Computed values

crystal; symmetry; system; method; remark; surface energy [J/m^2]
CoGa3(100); P4_2/mnm, #136; slab thickness = 9.3 Å; MS2; doubtful: it includes the strain energy of another functional's geometry; 1.8
Sc2Te3; P21/m; (010) surface, 10.1 Å film; WC; doubtful: it includes the strain energy of another functional's geometry; 0.7
TaWAu(100); P4/nmm, #129; slab thickness = 6.6 Å; SCAN+rVV10; doubtful: it includes the strain energy of another functional's geometry; 2.9
Ba3Ca4(101); I4/mmm, #139; slab thickness = 9.2 Å; BEEF-vdW; doubtful: it includes the strain energy of another functional's geometry; 0.4
Zn2OS(110); I-42d, #122; slab thickness = 8.7 Å; r2SCAN+rVV10; -; 0.9
ZrAgAl(11-20); P-6m2, #187; slab thickness = 11.2 Å; r²SCAN; -; 1.7
PdPS(001); P2_13, #198; slab thickness = 14.5 Å; GGA-PBEsol; -; 0.5
Sr2Ni2Sn2N(010); C2/m, #12; slab thickness = 4.2 Å; SevenNet-l3i5 (machine-learned potential); -; 0.7
L21 TiNi2Ga(110); -; slab thickness = 8.2 Å; r²SCAN; -; 1.9
ScAlO3 perovskite; Pnma; (100) surface, 10.4 Å film; HISS; doubtful: it includes the strain energy of another functional's geometry; 1.8
CaMg2Rh(010); Pnma, #62; slab thickness = 11.7 Å; HSE; doubtful: it includes the strain energy of another functional's geometry; 0.8
MgHg2Te3(100); Cmc2_1, #36; slab thickness = 20.6 Å; LDA; doubtful: it includes the strain energy of another functional's geometry; 0.2
MgZrIrAl(110); F-43m, #216; slab thickness = 6.8 Å; vdW-DF-cx; doubtful: it includes the strain energy of another functional's geometry; 1.9
K3BAs2; C2/c; (110) surface, 19.0 Å film; PET-OMat-S+D3(BJ) (machine-learned potential); -; 0.3
KCuTe; P-6m2; (11-20) surface, 6.6 Å film; r2SCAN+SOC; doubtful: it includes the strain energy of another functional's geometry; 0.4
Ti3InAl2(110); P4/mmm, #123; slab thickness = 4.0 Å; HSE; doubtful: it includes the strain energy of another functional's geometry; 1.7